Simulation summary

Task: estimate the r²SCAN result for the defect pair of interstitial hydrogen and off-center chlorine substituting for ruthenium in ruthenium (P63/mmc) (pair at 2.13 Å in a cell of 96 lattice sites, no bridging host atoms, 3 Ru in the first shell of Cl, 3 in that of H) (remark: not checked against measurements; may include binding to the vacancy beside Cl).
Answer: binding energy Eb (positive values indicate an attractive interaction) 0.247 eV